Calculated properties

[MACE-MPA-0 (machine-learned potential)] Pb3ZrTi2O9 (#35), neutral vacancy on the O sublattice (next to 1 Ti), 30-atom cell, from the pure elements: energy of formation = 5.29 eV
[PBE+D3] CuAlTe2 (R-3m), neutral Al-on-Te antisite, 28-atom cell, from the pure elements (remark: doubtful: it includes the strain energy of another functional's geometry): energy of formation = 1.36 eV
[PET-MAD-S 1.6 (machine-learned potential)] Sn2Ge3Si3 (#1), neutral vacancy on the Ge sublattice (next to 2 Ge and 2 Si), 32-atom cell, from the pure elements: energy of formation = 2.05 eV
[r2SCAN+rVV10] Mo2STe3 (#156), neutral vacancy on the Te sublattice (site 1 of 3), 24-atom cell, from the pure elements (remark: doubtful: it includes the strain energy of another functional's geometry): energy of formation = 2.80 eV
[rev-vdW-DF2] PtMoSe3Te (P3m1), neutral Mo vacancy, 24-atom cell, from the pure elements: energy of formation = 3.23 eV
[SevenNet-l3i5 (machine-learned potential)] Zr4CN3 (Pm-3m), neutral N vacancy, 32-atom cell, from the pure elements: energy of formation = 3.17 eV
[LAK] InGaS3 (#155), neutral Li at an interstitial site, 30-atom cell, from the pure elements (remark: doubtful: it includes the strain energy of another functional's geometry): energy of formation = -0.54 eV
[r2SCAN+rVV10] CsCl-type RuSi (Pm-3m), neutral C interstitial, 32-atom cell, Si-rich (remark: doubtful: it includes the strain energy of another functional's geometry): energy of formation = 3.97 eV
[PET-MAD-S 1.6 (machine-learned potential)] CuPt-ordered InGaAs2 (#160), neutral vacancy on the As sublattice (next to 3 Ga and 1 In), 28-atom cell, from the pure elements: energy of formation = 3.03 eV
[MACE-MPA-0 (machine-learned potential)] TaNbAsP (Imm2), neutral P vacancy, 36-atom cell, from the pure elements: energy of formation = 3.84 eV
[r2SCAN] SiGe (Cm), neutral Li interstitial, under -2% of biaxial strain in the (11-20) plane ({110} on the underlying cubic axes), 32-atom cell, Ge-rich (remark: doubtful: it includes the strain energy of another functional's geometry): energy of formation = 0.39 eV
[LDA] Mn3SeTe2 (#164), neutral antisite Te on the Se sublattice, 24-atom cell, from the pure elements (remark: doubtful: it includes the strain energy of another functional's geometry): energy of formation = 0.73 eV